DFT results

| crystal | space group | system | method | remark | magnetic moment [μB/atom] |
|---|---|---|---|---|---|
| Co2 Cu1 I6 | - | sheet | r2SCAN meta-GGA | doubtful | 0.15 |
| Ba2 O6 Ru1 V1 | P4/mmm, tetragonal | - | DFT (PBE) | - | 0.15 |
| Ba2 Co1 O6 Ta1 | P4/mmm, tetragonal | - | DFT-LDA | - | 0.24 |
| Cd1 Co1 Te2 | R3m, rhombohedral | - | DFT-LDA | not the ground state | 0.33 |